cesium niobium indium arsenide Cs12NbIn6As9 in P-1 / r2SCAN+rVV10 / shortest Nb–As distance 2.38 Å / shortest In–As distance 2.67 Å / shortest Cs–As distance 3.47 Å / shortest Cs–In distance 3.61 Å
MgRhIn intermetallic in P4_2/mmc / r2SCAN / shortest Mg–Rh distance 2.70 Å / shortest Rh–In distance 2.70 Å